amorphous InGaZnO4, O atom (bonded to 2 In and 2 Ga; 2.76 Å from the defect) at an O vacancy (charge 0; the missing O was bonded to 1 In, 1 Ga and 1 Zn; nearest metals Ga at 1.8 Å, In at 2.1 Å, Zn at 2.4 Å, Ga at 2.8 Å and Ga at 3.2 Å) by HSE06 on r2SCAN geometries (remark: such values missed their lab check; a learned potential made the glass; it may ionize in a larger cell) → NQCC C_Q for ¹⁷O 2.88 MHz